CoFe, (110) film, about 8 Å thick, with Pt for the outermost Fe by rev-vdW-DF2 => electronic density of states near the Fermi level (within about 0.2 eV) 1.088 states/eV per atom, spin polarization near the Fermi level -68.41 %, largest single-site spin moment (m_max) 2.766 μB
VWN2 (space group Imm2, no. 44) by vdW-DF-C09 => electronic density of states near the Fermi level (within about 0.2 eV) 0.503 states/eV per atom, average band velocity magnitude at E_F 4.027 10⁵ m/s